SrY₂S₄ [P2/m] by DFT-r2SCAN -> bulk modulus B0 51 GPa
AuBiTe [C2/c] by PET-OMAD-S (machine-learned potential) (remark: doubtful: it relaxed to a cell whose proportions differ from the given one's by over 8%) -> bulk modulus B0 38 GPa
Nb₃C [Cmcm] by PET-OMat-S (machine-learned potential) -> bulk modulus B0 218 GPa
RbHgTlCl₆ [P312] by DFT-r2SCAN -> bulk modulus B0 15 GPa
BaLaTi₂N₅ [P4/mmm], same cell size and shape as BaLaTi₂O₅ by DFT-r2SCAN -> bulk modulus B0 190 GPa
TiAg [R3̄m] by DFT-PBEsol -> bulk modulus B0 123 GPa
LiNbRhTl [F4̄3m] by DFT-HSE06 -> bulk modulus B0 153 GPa
SnSi6C3Ge4 [Imm2] by PET-OMAD-S (machine-learned potential) -> bulk modulus B0 109 GPa